Calculated properties

Task: estimate the r2SCAN result for Li5SiN3 (C2/c).
Answer: average electron effective mass 0.45 m_e

Task: estimate the r2SCAN result for copper metaphosphate (CuP2O6) (C2/c).
Answer: average electron effective mass 8.40 m_e

Task: estimate the r2SCAN result for InZrTaO6 (P-31c).
Answer: average electron effective mass 0.83 m_e

Task: estimate the r2SCAN+rVV10 result for cesium hexachloroosmate (Cs2OsCl6) (Fm-3m).
Answer: average electron effective mass 7.50 m_e

Task: estimate the r2SCAN+U+rVV10 result for MnPuCl5 (C2/c).
Answer: average electron effective mass 15.00 m_e

Task: estimate the r2SCAN result for Cs2Pu3O8(TeO3)2 (P-1).
Answer: average electron effective mass 29.00 m_e

Q: What does r2SCAN+rVV10 give for CuAlP2Se6 (R3)?
A: The average electron effective mass is 0.21 m_e.

Q: What does r2SCAN+rVV10 give for C18H15BrNO3P (P-1)?
A: The average electron effective mass is 6.80 m_e.